| Formula | Space group | Case | Method | Remark | Result |
|---|---|---|---|---|---|
| theta-alumina | C2/m | substitutional Si impurity at the Al site neighboring a substitutional Si impurity at the Al site, charge +1, spin 1/2, on the Al site with 4 O at a mean 1.77 Å and the Al site with 4 O at a mean 1.77 Å, about Cs symmetry, nucleus: O with 3 Al at 1.75 to 1.86 Å, 3.1 Å from the atom with the most spin | HSE06 | this charge is never the stable one | oxygen-17 hyperfine interaction tensor eigenvalue closest to zero -18.6 MHz; ¹⁷O A-tensor eigenvalue of intermediate magnitude -18.7 MHz; ¹⁷O A-tensor eigenvalue of largest magnitude -29.0 MHz; core spin-polarisation contribution to A_iso(¹⁷O) 2.24 MHz |
| InGaZnO4 (R3m) doped with tantalum to 7.7×10²⁰ atoms/cm³ (6.25% of the zinc sites) | - | crystal with Ga and Zn in separate layers, periodic array of neutral dopants, at the undoped r2SCAN lattice, site symmetry m, no spin-orbit coupling | r²SCAN | not checked against measurements | E_F − E_C (undoped host with the same number of electrons in jellium) 1.742 eV |